Simulation summary

formula & method & d_min(Ir-Ir) [angstrom] \\
\hline
fcc-Ir GB Σ17(410) (symmetric tilt about [001]) & r²SCAN & 2.30 \\